{"compound": "Ga2Al3As5", "space_group": "I-4m2", "method": "DFT-PBE", "CBM effective mass [m_e]": 0.07}
{"compound": "Na3LiI4", "space_group": "P-43m", "method": "MS2", "CBM effective mass [m_e]": 0.38}
{"compound": "AlB3N4", "space_group": "Imm2", "system": "at 2 GPa", "method": "GFN1-xTB (tight binding)", "CBM effective mass [m_e]": 0.85}
{"compound": "ScB4Al3N8", "space_group": "Pm", "method": "DFT-r2SCAN", "remark": "doubtful", "CBM effective mass [m_e]": 1.20}
{"compound": "CsBrF", "space_group": "I4/mmm", "system": "ε_biax = +1.5% in the (001) plane", "method": "rSCAN", "CBM effective mass [m_e]": 1.67}
{"compound": "HfZr2TiSe8", "space_group": "P-42m", "method": "DFT-PBEsol", "remark": "doubtful: the gap is so narrow that the bands may be inverted", "CBM effective mass [m_e]": 1.32}
{"compound": "CuSbI4", "space_group": "P2/m", "method": "PBEsol+D3", "CBM effective mass [m_e]": 0.24}
{"compound": "WMo3Se2Te6", "space_group": "P-6m2", "method": "rev-vdW-DF2", "CBM effective mass [m_e]": 0.56}